Calculated properties

Formula & Space group & System & observed & Theory & Calculated band gap [eV] \\
\hline
HfTe$_{2}$ & #164 & 2D sheet, 5 layers thick & - & LDA & 0.00 \\
PbBrI & R3m & sheet, 1 layer & - & rSCAN & 3.12 \\
MoSeTe & #164 & - & - & GGA-PBEsol & 0.42 \\
cubic CdSe & #216 & (110) surface plane, thickness t = 6.6 Å & bulk CdSe (zincblende, F-43m): band gap 1.7 eV (300 K) & GGA-PBE & 1.45 \\
fergusonite TaLuO$_{4}$ & #15 & (010) surface plane, thickness t = 16.3 Å & - & HSE06@PBE & 5.45 \\
theta-Al2Cu & I4/mcm & - & band gap 0 eV (Al2Cu type, a metal, no gap) & r²SCAN & 0.00 \\
RuZrSi & #189 & - & band gap 0 eV (Fe2P type, a metal, no gap) & r²SCAN & 0.00 \\
SrBaK$_{5}$Sb$_{3}$ & #119 & - & - & GGA-PBEsol & 0.52 \\